First-principles data

Within transition-state theory on r²SCAN+rVV10, the reaction P-O + H2O → P-OH + H-O of one molecule with one P-O bond in borophosphosilicate glass with three B and two P to 14 Si (modelled as Si28B6P4O75) (at one 1.58 Å bond picked for a low product, with the attacked P bonded to 4 O, and the leaving O to 1 P and 1 Si at an angle of 122° to the bond) (remark: not checked against measurements; the glass is a bond-switching model; other bonds change too; may be several orders of magnitude too high; no tunnelling or back reaction) is found to have a log₁₀ k (k in s⁻¹, from the reactant complex, 25 °C) of -17.8 and a lg r at 25 °C (reaction frequency r per bond in s⁻¹, gas uptake equilibrated at 1 bar) of -17.8.

gaseous COBr (name: bromooxocarbon) was studied in binary-encounter-Bethe (BEB) theory on Hartree-Fock orbitals with an ωB97M-V threshold (remark: not checked against measurements), where its total electron impact ionisation cross-section at 12 eV equals 0.141 Å², its total electron impact ionisation cross-section at 15 eV equals 0.961 Å², its total electron impact ionisation cross-section at 20 eV equals 2.30 Å², its total electron impact ionisation cross-section at 30 eV equals 4.35 Å², its total electron impact ionisation cross-section at 50 eV equals 6.08 Å² and its total electron impact ionisation cross-section at 70 eV equals 6.47 Å².

A S dopant on an O site in ZnGaInO4 [P2/m] (with its cations ordered, on the O site with 1 Ga + 3 In neighbours at a mean 2.15 Å, net spin 1 μB at charge +1 and 0 μB at charge 0, in a metastable form at charge +1) was studied in HISS (remark: one charge is never the lowest (negative U); such values missed their lab check), where its vertical optical emission energy, conduction band to defect, charge +1 before capture equals 1.99 eV, its vertical excitation energy from the defect level to the CBM, initial charge state 0 equals 4.01 eV and its vertical photoionisation energy for hole release from charge state +1 equals 2.05 eV.

Within RPBE, Ta at the (10-13)[1-210] symmetric tilt grain boundary in hcp Ru (one solute atom per 0.67 nm²) (remark: the same calculation in r2SCAN missed its lab check) is found to have a ΔE_seg for the most stable segregation site, bulk Ru substitutional reference (negative = attractive) of -0.54 eV.

Within ωB97X-D3(BJ), gaseous FeCp2 (name: bis(cyclopentadienyl)iron) is found to have a distance between the central Fe atom and a coordinating C atom of 2.047 Å and a ∠(Cp_cent–Fe–Cp_cent) of 180 deg.

Within PBE0-D3(BJ)//ωB97X-D3(BJ), the gas-phase bond fission of CFClBr2 yielding CFBr2 + Cl (remark: not checked against measurements) is found to have an energy required to break the bond at T = 0 K of 3.09 eV.

one Ir dopant at a first-layer Mo lattice site of the Mo(110) slab was studied in r²SCAN+rVV10 on rescaled rev-vdW-DF2 geometries (remark: the same calculation in rev-vdW-DF2 missed its lab check on pure metals), where its substitution energy of Ir for Mo relative to bulk Ir and bulk Mo equals -0.59 eV and its segregation energy ΔE_seg referenced to a like site 4.4 Å beneath the surface (negative values favour this site) equals -0.89 eV.

An O atom (bonded to 3 Ga at 1.80 to 1.93 Å) in amorphous phase of In-Ga-Zn-O with 1:4:1 cation stoichiometry (defect-free, quenched sample 2) was studied in HSE06 on r²SCAN geometries (remark: such values missed their lab check; a learned potential made the glass), where its ¹⁷O quadrupolar coupling constant C_Q equals 4.23 MHz.

Within r²SCAN-D4//ωB97X-D3(BJ), the gas-phase dissociative ionization e⁻ + Ru(PhEt)(cod) → Ru(cod)⁺ + PhEt + 2 e⁻ (PhEt: ethylbenzene, cod: 1,5-cyclooctadiene) (remark: not checked against measurements) is found to have a thermochemical onset at 0 K of 8.63 eV.

Within r²SCAN+rVV10 on rev-vdW-DF2 geometries, an ordered monolayer of the thiol C11H24S (R-SH → RS* + ½ H2, R = undecyl) on clean Pt(111) (remark: not checked against measurements; a small difference, which magnifies errors) is found to have an incremental reaction energy per added molecule (3.75 → 4.28 nm⁻², negative if exothermic) of -1.9 eV and an incremental reaction energy per added molecule (4.28 → 5.00 nm⁻², negative if exothermic) of -1.6 eV.

Within r²SCAN+rVV10//PBE0-D3(BJ), the gas-phase reaction CH3N(CH3)CH2CHNCH3 → CH3N(CH3)CH2CHN + CH3 (remark: not checked against measurements) is found to have a ΔH_r(T = 298 K) of 276.1 kJ mol⁻¹.

the ionization of [Ga(CH3N5)(OH)(H2O)4]²⁺ in water to H⁺ and the conjugate base [Ga(CH3N5)(OH)2(H2O)3]⁺ (ligand, in any protonation state: 5-aminotetrazolate) was studied in ωB97M-V/C-PCM//B3LYP-D4 with no outer waters and a literature proton hydration energy (remark: the same calculation in ωB97M-V/SMD missed its lab check), where its acid dissociation exponent at 25 °C equals -2.3.

The ligand transfer F* + Hacac → acac* + HF, which hands acac to a top In atom (originally bonded to 6 F) on InF3 (01-12) (1.17 nm² cell) was studied in transition-state theory on ωB97M-V//r²SCAN+rVV10 (remark: r2SCAN+rVV10 missed its lab check on barriers; the barrier may be largely the molecule's release from another site; the products lie above the transition state), where its common logarithm of the elementary-step rate constant in s⁻¹ at 150 °C, referenced to the adsorbed state equals 5.5, its common logarithm of the elementary-step rate constant in s⁻¹ at 250 °C, referenced to the adsorbed state equals 7.0 and its common logarithm of the elementary-step rate constant in s⁻¹ at 350 °C, referenced to the adsorbed state equals 8.1.

a (100) superlattice of rutile TiO2 and SnO2 (2 and 1 cation planes in turn, stress-free, space group Pnn2) was studied in r²SCAN+rVV10 (remark: not checked against measurements; the rutile cell can't hold a distortion that may lower it), where its effective coordination number (ECN) of tin equals 6, its maximum deviation of tin from its ideal crystallographic position equals 0.00 Å and its maximum deviation of oxygen from its ideal crystallographic position equals 0.07 Å.

The reaction Zr-O + H2O → Zr-OH + H-O of one molecule with one Zr-O bond in amorphous ZrO2 (at one 1.99 Å bond picked for a low transition state, with the attacked Zr bonded to 6 O, and the leaving O to 2 Zr at an angle of 119° to the bond) was studied in PBE0-D3(BJ) on r²SCAN+rVV10 geometries (remark: barely checked against measurements; a learned potential made the glass; other bonds change too; probably about 0.2 eV too low, to judge by coupled cluster on molecules; the search is unsure in glasses with a metal; the attacked bond doesn't fully break), where its saddle-point energy (isolated molecule + pristine glass taken as zero) equals -0.24 eV and its E_TS − E(lowest state of the molecule beside the bond) equals 0.13 eV.

the gas-phase reaction Ga(NEt2) → Ga + NEt2 was studied in a collision-limit estimate on PBE0-D3(BJ) (remark: not checked against measurements), where its common logarithm of an upper bound on the high-pressure-limit rate constant in s⁻¹ at 200 °C equals -15.2, its common logarithm of an upper bound on the high-pressure-limit rate constant in s⁻¹ at 300 °C equals -9.6 and its common logarithm of an upper bound on the high-pressure-limit rate constant in s⁻¹ at 400 °C equals -5.7.